Calculated properties

- In34WN36 in P3, (10-10) surface: r2SCAN (remark: may be polar) surface energy γ 1.6 J/m2
- Ag2SeO4(010) in #70: r2SCAN surface energy γ 0.3 J/m2
- GaZn4Li7N6(310) in #21: r2SCAN surface energy γ 1.2 J/m2
- TiZrHfSi4SbSe(001) in #25: r2SCAN surface energy γ 0.1 J/m2
- Hf3WC4 in R-3m, (10-14) surface: r2SCAN surface energy γ 2.6 J/m2
- TaHfLuN4(10-1) in #14: r2SCAN surface energy γ 1.6 J/m2
- ScCoLa2O6(11-2) in #14, no spin: r2SCAN (remark: perhaps lowered by a distortion) surface energy γ 1.3 J/m2
- ullmannite-type IrSbSe(110): r2SCAN+rVV10 surface energy γ 1.8 J/m2
- TiHf2Si4SbSe(001) in #38: r2SCAN surface energy γ 0.2 J/m2
- GeSiO4(01-12) in #152: r2SCAN surface energy γ 1.0 J/m2
- Ta3IrIn3Bi8AsO28(100) in #1: r2SCAN (remark: may be polar) surface energy γ 0.9 J/m2
- BiGe7O15F(101) in #1: r2SCAN (remark: perhaps lowered by a distortion) surface energy γ 0.7 J/m2
- MoW2N3(001) in #123: r2SCAN surface energy γ 2.2 J/m2
- Ga2ZrGe(112) in #119: r2SCAN surface energy γ 1.0 J/m2
- MgTlLi2SbSe4(0001) in #160: r2SCAN+rVV10 surface energy γ 0.3 J/m2
- Co2MoWB2(112) in #31, no spin: r2SCAN surface energy γ 3.4 J/m2
- Au3Cu3Cs2S4(0001) in #164, another cut: r2SCAN+rVV10 (remark: may be polar) surface energy γ 0.6 J/m2
- Ta2RuO6(100) in #136: r2SCAN surface energy γ 1.6 J/m2
- WMoO6 in P-1, (001) surface: r2SCAN+U+rVV10 surface energy γ 0.5 J/m2
- Cs3PS4(001) in #62: r2SCAN surface energy γ 0.2 J/m2
- Ba2SrMgTa2O9 in P3m1, (01-12) surface: r2SCAN (remark: may be polar) surface energy γ 1.6 J/m2
- Bi2Mn2Ba(10-11) in #164: r2SCAN+rVV10 surface energy γ 0.8 J/m2
- HfZnN2(01-12) in #156: r2SCAN surface energy γ 1.5 J/m2
- Be4Ba4Ge19(110) in #217: r2SCAN (remark: may be polar) surface energy γ 1.0 J/m2
- W3Al in Pm-3n, (111) surface: r2SCAN surface energy γ 3.5 J/m2
- InPd5Y(010) in #65: r2SCAN surface energy γ 0.9 J/m2
- Sn3Mg3Sc2(11-22) in #193: r2SCAN surface energy γ 0.8 J/m2
- MoNbO4(100) in #4: r2SCAN surface energy γ 1.3 J/m2
- orthorhombic WP(101): r2SCAN surface energy γ 1.5 J/m2
- NaLaVO4 in P4/nmm, (001) surface: r2SCAN surface energy γ 0.4 J/m2
- Au15Pd2Sr2(02-21) in #166: r2SCAN surface energy γ 1.0 J/m2
- SnThLaCs3S6(11-20) in #182: r2SCAN+rVV10 surface energy γ 0.5 J/m2